At the r²SCAN+U shifted to the HSE06 gap level, Sr2NiIrO6 (P2_1/c) shows a refractive index at long wavelengths of 2.53, an electronic permittivity of 6.40, a refractive index at 589 nm of 3.20, a birefringence at long wavelengths of 0.045, a birefringence at 589 nm of 0.255 and an onset of direct absorption at 1 per μm of 2.04 eV.